DFT results

We ran r²SCAN on the (100) surface of BaIrPdIn2 (P4/nmm) (9.3 Å film) and found that its surface energy is 0.81 J/m2. We ran GGA-PBEsol on a neutral Co-site vacancy (V<sub>Co</sub>) (14-fold site) in Co6 Cu1 Ti5 (C2/m) (24 atoms per supercell) and found that its density of states within about 0.4 eV of the Fermi level is 0.854 states/eV per atom.